A neutral Al vacancy defect (Vac_Al) (next to 8 Al and 4 W) in W2RhAl5 in P4/mmm (32 atoms/cell) was studied in SCAN, where its density of states N(E) averaged over approximately E_F ± 0.4 eV equals 0.647 states/eV per atom.
A neutral C vacancy defect (Vac_C) (next to 6 Ta) in Ta5WC6 in C2/m (36 atoms/cell) was studied in DFT (PBEsol), where its density of states N(E) averaged over approximately E_F ± 0.4 eV equals 0.362 states/eV per atom.
A neutral Sc-on-Zr antisite (Sc_Zr) in Sc3ZrO in Pm-3m (pure-element reservoirs, 35-atom supercell) was studied in MACE-MPA-0 (machine-learned potential), where its defect formation energy equals 0.13 eV.
Within r2SCAN meta-GGA, a (010)-oriented surface of CdZn4Se3Te2 in Imm2 (film thickness 6.3 Å) (remark: doubtful: it includes the strain energy of another functional's geometry) is found to have a specific surface energy of 0.38 J/m2.
Within SevenNet-l3i5 (machine-learned potential), a (010)-oriented surface of AlNbO4 in P21212 (film thickness 4.9 Å) is found to have a specific surface energy of 0.83 J/m2.
Within vdW-DF-cx, NbWB in P21/m is found to have a calculated bandgap of 0.00 eV.
A Ti substitutional on Ge (Ti_Ge) in orthorhombic MgGeN2 (site fraction 1/8) was studied in HSE06 hybrid DFT, where its length of lattice vector a equals 5.527 Å, its b-axis length equals 6.605 Å, its c equals 5.167 Å, its average distance from the impurity site to the 4 nearest atoms equals 1.904 Å and its per-atom volume change ΔV/V_0 equals 0.786 %.
Within DFT (PBEsol), a neutral In-on-As antisite (In_As) (site 3 of 5) in In4Ga4P3As5 in P3m1 (48 atoms/cell) (remark: doubtful) is found to have a total magnetic moment per cell of 0.134 Bohr magnetons and a largest atomic spin magnetic moment of 0.012 Bohr magnetons.
The (110) surface of Ru4RhPt3 in P4mm (7.6 Å film) was studied in r2SCAN meta-GGA, where its specific surface energy equals 2.73 J/m2.
SnSO in P213 was studied in DFT (PBEsol), where its median ħω of optical transitions equals 3.634 eV and its alloy formation enthalpy from the Pa-3 parent compounds SnO2 and SnS2 equals 65.71 meV per atom.
A neutral Cu-on-At antisite (Cu_At) in Sr2CuO2At in R-3m (pure-element reservoirs, 42-atom supercell) was studied in r2SCAN+rVV10, where its defect formation energy equals 4.42 eV.
A (010)-oriented surface of Ba2CaAg2S4 in C2/m (film thickness 6.1 Å) was studied in HSE06 hybrid DFT, where its average nearest-neighbor distance equals 2.577 Å, its separation of the film's two opposite outermost atomic planes equals 5.027 Å and its minimum interatomic distance equals 2.326 Å.
A sheet of MoVTe4 in Cm (1 layer) was studied in HISS+SOC (remark: doubtful), where its density of states N(E) averaged over approximately E_F ± 0.2 eV equals 0.200 states/eV per atom.
Within DFT-LDA, the (010) surface of BaSn2Te3 in P-1 (7.0 Å film) (remark: doubtful: it includes the strain energy of another functional's geometry) is found to have a specific surface energy of 0.58 J/m2.
Within r2SCAN meta-GGA, a (100)-oriented surface of SrIr2Ge2 in I4/mmm (film thickness 6.3 Å) is found to have an average nearest-neighbor distance of 2.570 Å, a separation of the film's two opposite outermost atomic planes of 4.613 Å and a minimum interatomic distance of 2.361 Å.
Within DFT (PBEsol), YRhAu2 in I4/mmm is found to have a density of states N(E) averaged over approximately E_F ± 0.2 eV of 0.314 states/eV per atom and a mean Fermi speed of 4.525 10⁵ m/s.